Calculated properties

formula & symmetry & method & density of electronic states g(E) within roughly 0.2 eV on either side of the Fermi level [states/eV per atom] \\
\hline
CSi7 & C2/m & r2SCAN-L & 0.394 \\